First-principles data

crystal & symmetry & method & density of states within about 0.4 eV of the Fermi level [states/eV per atom] \\
\hline
Pt3Ni5Ge3Si5 & Cm & mBEEF & 0.302 \\